Computed values

1. PtCu2Al (I-4m2), neutral Pt vacancy, 32-atom cell: HSE06 density of states within about 0.4 eV of the Fermi level 0.278 states/eV per atom
2. Ba3Sr5Ca2Zn2 (Imm2): MS-B86bl density of states within about 0.4 eV of the Fermi level 1.130 states/eV per atom